## ordered ScHf0.75Zr0.25Fe4 in No. 215, plane: (1 1 1), along: 1 1 -2
r2SCAN results
ideal shear strength: 12.5 GPa
γ at τ_max: 41 %